Calculated properties

When the solute element Al at the (111)-oriented free surface of cubic rhodium metal (Fm-3m) (unreconstructed, with the B step (close-packed, with a triangular microfacet), on the vicinal (332) surface with terraces 12.3 Å wide, one Al per 8.0 Å of step, with Al in place of a top-layer Rh atom at the step's foot) is calculated with GGA-PBEsol, the vertical position with respect to the bulk-terminated step edge (positive upward) is -2.12 Å, the lateral position relative to the bulk-terminated step edge (lower-terrace side positive) is 0.82 Å and the minimum Al-Rh distance is 2.57 Å. We ran r2SCAN+rVV10 on 4 Nb atoms clustered on an α-cristobalite SiO2(101) surface having 4.9 single surface hydroxyls (one OH per Si) per nm² (lowest flat-lying form) (remark: may include a change of the surface itself; a lower structure may have been missed; the program warned about an electronic state) and found that its minimum Nb–Nb distance within the cluster is 2.26 Å, its minimum distance to surface O atoms is 2.17 Å, its cluster charge by Bader (QTAIM) partitioning is 1.05 e, its net spin magnetization of the cluster by Hirshfeld partitioning is 1.9 Bohr magnetons and its cluster/support interaction energy with the isolated cluster kept at its adsorbed geometry (positive for attraction) is 2.82 eV. When the reaction cyclo[C(CH2CH3)(O)CHCCHCH]* + O* → cyclo[C(CH2CH3)(O)CHCCCH]* + OH* on Ir(100) is calculated with RPBE//rev-vdW-DF2, the transition-state energy relative to the separately adsorbed reactants is 1.27 eV. We ran HSE on interstitial H (charge 0; as H on metal; nearest metals Zn at 1.8 Å, Ga at 2.5 Å, Ga at 2.6 Å, Ga at 2.8 Å and Zn at 2.9 Å) in amorphous InGaZnO4 (remark: not checked against measurements; a learned potential made the glass; the structure isn't a minimum in HSE06) and found that its energy gained per defect on disproportionation into the two neighbouring charge states, positive if this form is never stable, hydride only at -1 is 2.06 eV. We ran r2SCAN with HSE06 band edges on Cu_Si in tetragonal zirconium orthosilicate (I4_1/amd) (with the pure elements as reservoirs) (remark: not checked against measurements) and found that its formation energy with the Fermi level at midgap is 8.55 eV and its favored charge state for the Fermi level at the gap center is -2 e. We ran r2SCAN with half a core hole on an O atom (of a hydroxyl; neighbours Zn at 2.02 Å (which has 4 O), Zn at 2.08 Å (4 O), In at 2.46 Å (5 O); H at 0.989 Å; 0.99 Å from the defect) at interstitial H (charge +1; as a hydroxyl; nearest metals Zn at 2.2 Å, Zn at 2.4 Å, Ga at 2.4 Å, In at 2.7 Å and Zn at 2.8 Å) in In-Ga-Zn oxide (amorphous, 1:3:6 metal atomic ratio) (1 eV broadening, energy scale calibrated to ZnO's measured peak) (remark: not checked against measurements; a learned potential made the glass) and found that its cross section at the 1st of 2 maxima in the O K-edge NEXAFS spectrum is 1.34 Mb and its absolute height of the 2nd of 2 peaks in the oxygen K-edge absorption spectrum is 0.47 Mb. When an O atom (bonded to 4 In; 3.21 Å from the defect) at interstitial H (charge -1; as H on metal; nearest metals In at 1.9 Å, In at 2.0 Å, In at 2.9 Å, In at 3.3 Å and In at 3.4 Å) in amorphous In2O3 is calculated with LAK on r2SCAN geometries (remark: such values missed their lab check; a learned potential made the glass; the structure isn't a minimum in HSE06; usually not the lowest form at this charge), the ¹⁷O quadrupole coupling C_Q (eQV_zz/h) is -2.26 MHz. When a C atom (in C4H10AlO; bonded to 3 H and Al) of the adsorbed product of the step O-H* + AlMe2(OiPr) → O-AlMe(OiPr)* + CH4 on a-Ta2O5 with OH coverage of 4.7 nm⁻² (coverage 0.79 per nm²) is calculated with r2SCAN on r2SCAN+rVV10 geometries (remark: one small patch, and a learned potential made the glass; the surface is metastable, as it has a lower form; the product may have lower forms), the Bader charge on C in the ground state is -0.72 e, the Bader atomic charge q(C) in the core-hole final state, hole charge counted is -1.37 e and the adsorbate Bader electron gain in the core-hole state (overstates charge transfer) is 0.10. We ran r²SCAN on a nearest-neighbor W_Hf–Sn_Hf pair in m-hafnia (charge +2) and found that its net Bader charge of one oxygen atom located 3.0 Å from the center of the defect, for the higher-valued of 2 kinds of site there is -1.18 e, its Bader atomic charge at a single O site (distance to defect centre: 3.1 Å) is -1.28 e, its Bader atomic charge at a single Hf site (distance to defect centre: 3.2 Å) is 2.66 e, its Bader atomic charge at a single O site (distance to defect centre: 3.2 Å) is -1.29 e, its Bader atomic charge at a single O site (distance to defect centre: 3.7 Å) is -1.25 e and its Bader atomic charge at a single O site (distance to defect centre: 3.8 Å) is -1.34 e. When the reaction Zn* + 2 F* + CH3CN(g) → Zn vacancy + ZnF2(CH3CN)(g) at a top Zn atom (originally bonded to 5 F) on ZnF2(110) slab (1.65 nm² cell) is calculated with rev-vdW-DF2//r2SCAN+rVV10 (remark: not checked against measurements), the energy of the overall reaction per atom removed is 2.54 eV. We ran HSE on Au on Zr's site in monoclinic ZrO2 (P21/c) (net spin 0 μB at charge -1 and 1 μB at charge -2) (remark: the host also self-traps holes; such barriers missed their lab check, and real ones can be far lower) and found that its E_b,p (classical, CC diagram, q = -2 before capture) is 0.94 eV and its Marcus barrier for hole capture in charge state -2 is 0.74 eV. When Ta(CH3)3Cl2_ad → Ta(CH3)2Cl2_ad + CH3_ad on H-precovered TaSi2(10-12) (Si-term., 13.8 H_ad/nm²) (1.53 nm² cell) is calculated with rev-vdW-DF2 (remark: the surface itself rearranges), the Ta–C distance in the transition state, breaking bond is 2.40 Å, the abs(ν_imag) at the TS, rigid slab is 58 cm^-1, the q_ads(TS), net Bader charge is -0.19 e and the ΔZPE‡ (forward) is 0.00 eV. We ran RPBE on rescaled rev-vdW-DF2 geometries on inward diffusion of O at the Co/Si-terminated CoSi2(110) surface (the most weakly bound atom of an adsorbed layer of 4.9 O atoms/nm² (4 per cell), with the others left on the surface, from its most stable site on the surface to that up to 2.15 Å deep) (remark: not checked against measurements) and found that its ZPE-uncorrected overall barrier is 3.01 eV. When the Si-H bond of Si(OH)3-H broken by aqueous HF2⁻ in the presence of NH4⁺ (3 further explicit waters, etchant at 1 mol/L, its parts already together, associative path) is calculated with ωB97M-V/C-PCM//B3LYP-D4 (remark: this method missed its lab check), the G(reactant complex) − G(separated reactants) at 25 °C is 6.2 kJ mol⁻¹, the G(TS1) − G(separated reactants) for Si–F formation at 25 °C is 52.3 kJ mol⁻¹, the free energy ΔG of the reaction intermediate referenced to infinitely separated reactants (adduct, 25 °C) is 25.8 kJ mol⁻¹, the ΔG(separated reactants → TS2) for Si–H bond cleavage with transfer of H at 25 °C is 60.9 kJ mol⁻¹ and the G_rel of the product complex (25 °C, reference: infinitely separated reactants) is -86.1 kJ mol⁻¹. We ran DD-PBE0 on HSE06 geometries on a nearest-neighbor V_Ga–Sc_Ga pair in wurtzite gallium(III) nitride (P6_3mc) (charge 0, spin 3/2, about Cs symmetry, nucleus: Ga with 4 N at 1.93 to 1.95 Å, 3.89 Å from the atom with the most spin) and found that its ⁶⁹Ga nuclear quadrupole coupling eQV_zz/h is 9.55 MHz and its Voronoi spin population of the atom is -0.001 electrons. We ran HSE on C on O's site in tetragonal PbTiO3 (P4mm) (on the 2c site with 2 Ti neighbours at a mean 1.97 Å, with the pure elements as reservoirs) (remark: not checked against measurements) and found that its formation energy with the Fermi level at midgap is 6.12 eV, its favored charge state for the Fermi level at the gap center is 4 e, its ΔE_f(q = +4) with the Fermi energy at the VBM is -0.11 eV and its ΔE_f(q = -2) with the Fermi energy at the VBM is 11.06 eV. We ran DD-PBE0 on HSE06 geometries on Re on Si's site in 4H-SiC (P63mc) (4H polytype, charge 0, spin 1/2, on the hexagonal site of Si, about Cs symmetry, nucleus: C with 3 Si at 1.88 Å and 1 Re at 2.00 Å, 2.0 Å from the atom with the most spin, mean of 3 alike) (remark: a mean over unlike nuclei or directions) and found that its isotropic HFCC for ¹³C is -12.5 MHz, its ¹³C anisotropic hyperfine parameter b (A∥ = a + 2b) is 1.64 MHz and its Voronoi spin population of the atom is 0.022 electrons. We ran r2SCAN on RPBE geometries on substitutional P solute on the Co site at the core of a basal-slip ⟨a⟩ edge dislocation in hexagonal cobalt (P6_3/mmc) (Burgers vector 1/3⟨11-20⟩, line along ⟨1-100⟩, glide plane (0001), one defect per 8.7 Å of line) (remark: this method missed its lab check in other metals; this method wrongly puts fcc cobalt below hcp) and found that its defect–dislocation binding energy, positive for attraction is 0.16 eV. When an extra Ti atom in fluorosilicate glass (SiOF) with 7% F (charge 0, mean over cells' lowest sites) is calculated with r2SCAN+rVV10 on r2SCAN geometries (remark: not checked against measurements; the glass is a bond-switching model), the insertion energy relative to bulk Ti is 2.02 eV and the solution energy relative to a free Ti atom is -2.86 eV. We ran GGA-PBEsol on C on S's site next to F on S's site in 2H-MoS2 (P63/mmc) (2H polytype, at the measured lattice, charge 0, C3v symmetry, local vibrational mode: the highest of 2) and found that its harmonic frequency ω is 641 cm^-1. When the reaction Ta-N-H* + AlMe3 → Ta-N-AlMe2* + CH4 (next cycle's ligand exchange; following N-H* + TaCl5 → N-TaCl4* + HCl and then N-TaCl4* + NH3 → N-TaCl3(NH2)* + HCl and then N-TaCl3(NH2)* + NH3 → N-TaCl2(NH2)2* + HCl and then N-TaCl2(NH2)2* + NH3 → N-TaCl(NH2)3* + HCl and then N-TaCl(NH2)3* + NH3 → N-Ta(NH2)4* + HCl; the grafted Ta is bonded to one NH of the surface) on β-Si3N4(0001) slab with 6.0 NH2 and 6.0 NH surface sites per nm² (1.50 nm² cell) is calculated with transition-state theory on RPBE//r2SCAN+rVV10 (remark: r2SCAN+rVV10 missed its lab check on barriers), the common logarithm of the reaction rate in s⁻¹ per open site under 1 Torr of reactant gas at 300 °C is -7.3 and the common logarithm of the reaction rate in s⁻¹ per open site under 1 Torr of reactant gas at 400 °C is -6.4. When a nearest-neighbor B_Mg–B_Mg pair in rock-salt magnesia (charge +1, spin 1/2, about C2 symmetry, nucleus: B with 3 O at 1.43 to 1.49 Å, 1 B at 1.82 Å and 3 Mg at 2.43 to 2.44 Å, part of the defect and with the most spin, mean of 2 alike) is calculated with DD-PBE0 on HSE06 geometries (remark: this charge is never the stable one), the isotropic component of the boron-11 hyperfine interaction is 183 MHz, the ¹¹B anisotropic hyperfine constant b (A∥ = a + 2b) is 28.9 MHz, the C_Q(¹¹B) is -0.63 MHz and the Voronoi spin population of the atom is 0.303 electrons. We ran r²SCAN on Sc at the Σ17 (410)[001] symmetric tilt grain boundary in fcc Cu (one solute atom per 0.79 nm²) (remark: not checked against measurements) and found that its segregation energy to the free surface, referenced to a substitutional solute in bulk Cu, most favourable site on either fracture surface (negative favours segregation) is -0.78 eV. We ran LDA on polar Pca2₁ ZrO2 with cation-site fractions of 6.25% Mg and 12.5% Ta (stress-free, one quasi-random Zr26Ta4Mg2O64 cell) (remark: not checked against measurements) and found that its VRH bulk modulus is 212 GPa and its VRH shear modulus is 104 GPa. We ran r²SCAN on an O atom (bonded to 1 In, 1 Ga and 1 Zn; to 1 In, 1 Ga and 2 Zn without the defect; 4.00 Å from the defect) at interstitial H (charge -1; as a hydroxyl; nearest metals Ga at 2.3 Å, Zn at 2.5 Å, In at 2.6 Å, In at 2.8 Å and Zn at 2.8 Å) in amorphous In-Ga-Zn oxide (In:Ga:Zn = 3:1:2) (remark: such values missed their lab check; a learned potential made the glass; it may ionize in a larger cell; metals trap two of the electrons, and in HSE06 such forms are almost never as stable as charge +1) and found that its ¹⁷O quadrupole coupling C_Q (eQV_zz/h) is 4.76 MHz and its η_Q is 0.34. When the reaction HfCp2Cl2(g) + 0.541 Si3H8(g) → HfSi(s) + 1.607 CpH(g) + 0.623 SiCl2(g) + 0.9836 C2H4(g) + 0.7541 HCl(g) is calculated with optB88-vdW//rev-vdW-DF2 (remark: this method missed its lab check, putting depositions too far uphill), the reaction energy (electronic) is 3.47 eV, the Gibbs free energy change at 200 °C for gaseous reactants and products each at 1 bar is 1.82 eV, the Gibbs free energy change at 300 °C for gaseous reactants and products each at 1 bar is 1.47 eV and the Gibbs free energy change at 400 °C for gaseous reactants and products each at 1 bar is 1.12 eV. When aqueous-phase oxidative attack of H2O2 on the Ge–Ge bond of a GeH2(GeH3)-GeH3 cluster representing germanium (1 further explicit water, etchant at 1 mol/L, one-step oxidation) is calculated with LC-ωPBE-D3(BJ)/SMD//B3LYP-D4 (remark: this method missed its lab check; the change with temperature is unreliable; ωB97M-V's barriers for Ge and SiGe are far above those from measured etch rates), the lg(k/s⁻¹) per bond from Eyring theory at 80 °C and c(etchant) = 1 mol/L is -18.8. When a C atom (bonded to 3 H and Pt; one of 3 alike) of intact adsorbed Pt(MeCp)Me3 on bare Ru(0001) surface (coverage 0.99 per nm²) is calculated with RPBE ΔSCF on r2SCAN+rVV10 geometries (remark: not checked against measurements; partly dissociated, with a bond stretched by over 18%; at best metastable, as a reacted form is lower), the C 1s binding energy plus the adsorbate-free surface's work function, minus the 1s binding energy of C bonded to 3 H and Pt in gas-phase Pt(MeCp)Me3 is -1.08 eV. When a single Co adatom on TiN(111), with a full layer of O in the places of the next N, and H on one O in three (unreacted with the surface) is calculated with r2SCAN+rVV10 (remark: this method missed its lab check; rests on an intact structure that is metastable against reacting with the surface; an idealized termination), the energy required to remove the adatom from the surface to vacuum as a free atom is 1.78 eV. We ran r²SCAN on HfN (Fm-3m) (in shear on (111) along [11-2], other stresses relaxed) and found that its stiffness of the softest long-wavelength acoustic mode at a shear strain of 21% is 68.5 GPa and its stiffness of the softest long-wavelength acoustic mode at a shear strain of 24.5% is 39.0 GPa. When Nb on Ga's site in β-Ga2O3 (C2/m) (charge +1, spin 1/2, on the Ga site with 6 O at a mean 2.00 Å, about Cs symmetry, nucleus: Nb with 6 O at 1.97 to 2.14 Å, part of the defect and with the most spin) is calculated with r2SCAN on HSE06 geometries (remark: not checked against measurements), the ⁹³Nb quadrupolar coupling constant (C_Q) is 48.6 MHz. When Pt_6 on single-layer MoTe2 (lowest form found, unreacted with the surface) is calculated with rev-vdW-DF2 (remark: the same calculation in r2SCAN+rVV10 missed its lab check; rests on an intact structure that is metastable against reacting with the surface), the per-atom dissociation energy of the supported cluster into isolated adatoms is 0.63 eV, the E_(N−1) + E_1 − E_N (adsorbed clusters and isolated adatom) is 0.88 eV, the formation energy per atom relative to the bulk metal is 1.76 eV, the reaction energy for dissociation into adsorbed fragments of 4 and 2 atoms is 1.60 eV and the reaction energy for dissociation into adsorbed fragments of 3 and 3 atoms is 2.05 eV.